Calculated properties

[DD-r2SCAN] monoclinic HfO2, V_O–Al_Hf complex, oxygen site having 3 hafnium neighbours, mean distance 2.08 Å, excess of spin-up over spin-down worth 1 μB at charge +2 and 0 μB at charge +1, charge +1 relaxed to a metastable form (remark: such values missed their lab check): vertical photoluminescence energy for electron capture at charge +2 = 3.78 eV
[r2SCAN] HfZrO4 [Pc], N on O's site, on the O site with 2 Hf + 1 Zr neighbours at a mean 2.11 Å, net spin 1 μB at charge +2 and 0 μB at charge +1, in a metastable form at charge +2 (remark: such energies were too low in their lab check): vertical photoluminescence energy for electron capture at charge +2 = 2.30 eV
[HSE06] 4H-CSi, V_C–B_C complex, kk configuration on C sites, total magnetic moment 0 μ_B for q = +1 and 1 μ_B for q = 0 (remark: such energies were too low in their lab check): vertical photoluminescence energy for electron capture at charge +1 = 0.61 eV, E_opt (vertical), electron photoionization to the conduction band from charge 0 = 1.85 eV, vertical photoluminescence energy for hole capture at charge 0 = 1.29 eV, vertical photoionization energy for hole emission from charge state +1 = 2.53 eV
[HSE06] rutile GeO2 [No. 136], N_O, spin-polarized, total moment 1 μB at charge state +2 and 0 μB at charge state +1, not the lowest-energy structure but a metastable one at charge state +2 (remark: one charge is never the lowest (negative U); such energies were too low in their lab check): vertical photoluminescence energy for electron capture at charge +2 = 1.05 eV, vertical photoionization energy for hole emission from charge state +2 = 2.72 eV
[r2SCAN] SeZn, Se_Zn, spin magnetic moments of 1 and 0 μB in charge states +1 and 0, respectively (remark: such energies were too low in their lab check): vertical photoluminescence energy for electron capture at charge +1 = 1.08 eV, E_opt (vertical), electron photoionization to the conduction band from charge 0 = 1.87 eV, vertical photoionization energy for hole emission from charge state +1 = 0.80 eV
[HSE06] α-quartz SiO2 [P3221], P on Si's site next to a vacancy of Si, net spin 1 μB at charge -2 and 0 μB at charge -3, in a metastable form at charge -2 (remark: one charge is never the lowest (negative U); an unsure charge correction; such energies were too low in their lab check): vertical photoluminescence energy for electron capture at charge -2 = 1.74 eV, E_opt (vertical), electron photoionization to the conduction band from charge -3 = 4.30 eV, vertical photoluminescence energy for hole capture at charge -3 = 3.52 eV, vertical photoionization energy for hole emission from charge state -2 = 6.08 eV
[r2SCAN] A-type La2O3, C_O, spin-polarized, total moment 0 μB at charge state +4 and 1 μB at charge state +3, not the lowest-energy structure but a metastable one at charge state +3 (remark: it has rearranged away from the named sites; one charge is never the lowest (negative U); the host also self-traps holes; such energies were too low in their lab check): vertical photoluminescence energy for hole capture at charge +3 = 1.28 eV, vertical photoionization energy for hole emission from charge state +4 = 3.79 eV
[r2SCAN] α-Al2O3, Cu_Al, spin magnetic moments of 1 and 0 μB in charge states -1 and -2, respectively (remark: such energies were too low in their lab check): vertical photoluminescence energy for electron capture at charge -1 = 1.35 eV, E_opt (vertical), electron photoionization to the conduction band from charge -2 = 4.41 eV, vertical photoluminescence energy for hole capture at charge -2 = 2.74 eV, vertical photoionization energy for hole emission from charge state -1 = 5.80 eV
[HISS] InP, Na_In, spin magnetic moments of 1 and 0 μB in charge states -1 and -2, respectively (remark: such values missed their lab check): vertical photoluminescence energy for electron capture at charge -1 = 0.64 eV, vertical photoionization energy for hole emission from charge state -1 = 1.09 eV
[HSE06] Si, Si_i–As_Si complex, spin magnetic moments of 0 and 1 μB in charge states +3 and +2, respectively (remark: one charge is never the lowest (negative U); the pair isn't bound at some charges; such energies were too low in their lab check): vertical photoluminescence energy for electron capture at charge +3 = 0.65 eV, vertical photoionization energy for hole emission from charge state +3 = 0.49 eV
[DD-r2SCAN] sinoite (N2OSi2), Mn_Si, spin magnetic moments of 3 and 4 μB in charge states 0 and -1, respectively (remark: such values missed their lab check): vertical photoluminescence energy for electron capture at charge 0 = 4.41 eV, E_opt (vertical), electron photoionization to the conduction band from charge -1 = 6.42 eV, vertical photoluminescence energy for hole capture at charge -1 = 1.63 eV, vertical photoionization energy for hole emission from charge state 0 = 3.63 eV
[HSE06] monoclinic O2Zr, Cl_O, O sublattice position coordinated by 3 Zr atoms, mean separation 2.09 Å, total spin magnetization 0 μB (charge state +1), 1 μB (charge state 0) (remark: the host also self-traps holes; such energies were too low in their lab check): vertical photoluminescence energy for hole capture at charge 0 = 4.01 eV
[DD-r2SCAN] antiferrodistortive O3SrTi, V_Sr, spin magnetic moments of 1 and 0 μB in charge states -1 and -2, respectively (remark: one charge is never the lowest (negative U); depends on the cell's size; may include a distortion of the host itself; such values missed their lab check): vertical photoluminescence energy for electron capture at charge -1 = 1.80 eV, vertical photoionization energy for hole emission from charge state -1 = 1.96 eV
[HISS] HfO4Si [No. 141], La_Hf, spin magnetic moments of 2 and 1 μB in charge states +1 and 0, respectively (remark: such values missed their lab check): vertical photoluminescence energy for electron capture at charge +1 = 5.61 eV, vertical photoionization energy for hole emission from charge state +1 = 2.59 eV
[HSE06] zinc-blende GaP [F-43m], Mo on Ga's site, net spin 2 μB at charge +1 and 1 μB at charge 0 (remark: such energies were too low in their lab check): vertical photoluminescence energy for electron capture at charge +1 = 1.24 eV, E_opt (vertical), electron photoionization to the conduction band from charge 0 = 1.42 eV, vertical photoluminescence energy for hole capture at charge 0 = 0.84 eV, vertical photoionization energy for hole emission from charge state +1 = 1.02 eV
[HISS] GaN, V_N–Fe_Ga complex, spin magnetic moments of 4 and 5 μB in charge states +2 and +1, respectively (remark: such values missed their lab check): vertical photoluminescence energy for electron capture at charge +2 = 1.58 eV, E_opt (vertical), electron photoionization to the conduction band from charge +1 = 3.85 eV, vertical photoluminescence energy for hole capture at charge +1 = 0.21 eV, vertical photoionization energy for hole emission from charge state +2 = 2.48 eV
[HSE06] BN [F-43m], interstitial N, net spin 1 μB at charge 0 and 0 μB at charge -1 (remark: such energies were too low in their lab check): vertical photoluminescence energy for electron capture at charge 0 = 1.74 eV, E_opt (vertical), electron photoionization to the conduction band from charge -1 = 3.14 eV, vertical photoluminescence energy for hole capture at charge -1 = 2.65 eV, vertical photoionization energy for hole emission from charge state 0 = 4.05 eV
[HISS] bixbyite In2O3 [No. 206], V_O–N_O complex, spin-polarized, total moment 1 μB at charge state +2 and 0 μB at charge state +1, not the lowest-energy structure but a metastable one at charge state +2 (remark: one charge is never the lowest (negative U); the host also self-traps holes; such values missed their lab check): vertical photoluminescence energy for hole capture at charge +1 = 0.38 eV, vertical photoionization energy for hole emission from charge state +2 = 2.83 eV
[HSE06] cubic Y2O3, substitutional Mn impurity at the Y site, on the Y site with 6 O neighbours at a mean 2.28 Å, net spin 4 μB at charge 0 and 5 μB at charge -1 (remark: such energies were too low in their lab check): vertical photoluminescence energy for electron capture at charge 0 = 1.12 eV, E_opt (vertical), electron photoionization to the conduction band from charge -1 = 4.61 eV
[HSE06] rhombohedral AlLaO3 [No. 167], Mg_Al, spin magnetic moments of 1 and 0 μB in charge states 0 and -1, respectively (remark: such energies were too low in their lab check): vertical photoluminescence energy for electron capture at charge 0 = 3.91 eV, vertical photoionization energy for hole emission from charge state 0 = 1.56 eV
[r2SCAN] anatase O2Ti [No. 141], Cu_Ti, spin magnetic moments of 3 and 2 μB in charge states 0 and -1, respectively (remark: the same atoms are lower as another defect; such energies were too low in their lab check): vertical photoluminescence energy for electron capture at charge 0 = 1.45 eV
[DD-r2SCAN] diamond (C), Pd_C, spin magnetic moments of 0 and 1 μB in charge states +2 and +1, respectively (remark: such values missed their lab check): vertical photoluminescence energy for electron capture at charge +2 = 4.24 eV, E_opt (vertical), electron photoionization to the conduction band from charge +1 = 4.80 eV, vertical photoluminescence energy for hole capture at charge +1 = 0.78 eV, vertical photoionization energy for hole emission from charge state +2 = 1.34 eV
[r2SCAN] AlN, Mo_Al, spin magnetic moments of 2 and 1 μB in charge states +1 and 0, respectively (remark: the spin is unsure; such energies were too low in their lab check): vertical photoluminescence energy for electron capture at charge +1 = 0.88 eV, E_opt (vertical), electron photoionization to the conduction band from charge 0 = 2.31 eV, vertical photoluminescence energy for hole capture at charge 0 = 2.60 eV, vertical photoionization energy for hole emission from charge state +1 = 4.02 eV
[DD-r2SCAN] monoclinic Ga2O3, H_i–C_O complex, O sublattice position coordinated by 3 Ga atoms, mean separation 1.91 Å, total spin magnetization 1 μB (charge state 0), 0 μB (charge state -1) (remark: one charge is never the lowest (negative U); the host also self-traps holes; such values missed their lab check): vertical photoluminescence energy for hole capture at charge -1 = 2.08 eV, vertical photoionization energy for hole emission from charge state 0 = 4.50 eV
[HISS] AsGa, Au_Ga, spin magnetic moments of 3 and 2 μB in charge states +1 and 0, respectively (remark: the spin is unsure; such values missed their lab check): vertical photoluminescence energy for electron capture at charge +1 = 1.53 eV, vertical photoionization energy for hole emission from charge state +1 = 0.18 eV
[DD-r2SCAN] GaInO4Zn [No. 10], Zn_Ga–Si_Ga complex, cation-ordered structure, total magnetic moment 1 μB for q = +1 and 0 μB for q = 0 (remark: such values missed their lab check): vertical photoluminescence energy for electron capture at charge +1 = 1.83 eV, E_opt (vertical), electron photoionization to the conduction band from charge 0 = 4.01 eV, vertical photoluminescence energy for hole capture at charge 0 = 0.07 eV, vertical photoionization energy for hole emission from charge state +1 = 2.25 eV
[HISS] OZn, H_i–N_O complex, spin-polarized, total moment 1 μB at charge state +1 and 0 μB at charge state 0, not the lowest-energy structure but a metastable one at charge state 0 (remark: such values missed their lab check): vertical photoluminescence energy for electron capture at charge +1 = 1.13 eV, E_opt (vertical), electron photoionization to the conduction band from charge 0 = 3.40 eV, vertical photoluminescence energy for hole capture at charge 0 = 0.06 eV, vertical photoionization energy for hole emission from charge state +1 = 2.33 eV
[HSE06] rutile O2Sn, N_O, spin magnetic moments of 2 and 1 μB in charge states +1 and 0, respectively (remark: one charge is never the lowest (negative U); such energies were too low in their lab check): vertical photoluminescence energy for electron capture at charge +1 = 1.21 eV, vertical photoionization energy for hole emission from charge state +1 = 1.65 eV
[r2SCAN] β-Si3N4 [P63/m], C on Si's site next to Hf on Si's site, net spin 0 μB at charge 0 and 1 μB at charge -1 (remark: such energies were too low in their lab check): vertical photoluminescence energy for electron capture at charge 0 = 1.41 eV, E_opt (vertical), electron photoionization to the conduction band from charge -1 = 3.17 eV, vertical photoluminescence energy for hole capture at charge -1 = 1.82 eV, vertical photoionization energy for hole emission from charge state 0 = 3.58 eV